- PtCo₂IrSi₄ (space group #47): revTPSS magnetic moment 0.2 μB/atom